Simulation summary

Compound	Space group	Case	Functional	Lowest ω_opt(Γ) (< 0 if imaginary) [cm-1]
Zr5Co	P4/mmm, #123	-	r2SCAN	57.23
Na3MnH6	R-3, #148	-3.6% biaxial strain in the (11-20) plane, other dimensions held	HSE06	36.37
BSi2P	I-42d, #122	at 4 GPa	r2SCAN	213.8
SiC	P3m1	+3% uniaxial strain along [11-20]	PBEsol	160.4